Ga-doped anatase TiO2 with 1 Ga on the Ti sublattice and 1 H at interstitial sites per 8 f.u., lowest-energy arrangement identified, zero stress, space group P1, ideal anatase setting with a ≤ b, monodomain, clamped (constant-strain) response at 0 K
functional: LDA
remark: the same calculation in r2SCAN+rVV10 missed its lab check
b-axis large-signal dielectric constant κ for a ±1 MV/cm field swing: 44.7
induced polarization ΔPb at 1 MV/cm (E ∥ b, polarity with the weaker response): 3.83 μC/cm²
charged energy density for a b-axis field of 1 MV/cm with the dielectrically stiffer polarity: 1.90 J/cm³
electric-field-induced polarisation under 1 MV/cm in the more polarisable sense of the b axis: 3.91 μC/cm²
b-axis energy storage density (ESD) at 1 MV/cm in the softer sense: 1.95 J/cm³

B4 ZnO, vacant zinc site adjacent to zinc-site silicon (Va(Zn)–Si(Zn)), charge q = +2, electron spin 1, symmetry ≈ Cs
functional: PBEsol on HSE06 geometries
N↑ − N↓ summed over all O atoms: 1.72 electrons
N↑ − N↓ summed over all Si atoms: 0.00 electrons
N↑ − N↓ summed over all Zn atoms: 0.28 electrons